compound & space group & theory & heat of formation [eV per atom] \\
\hline
NaLi3Be2Te3S & #8 & PET-MAD-S 1.6 (machine-learned potential) & -0.94 \\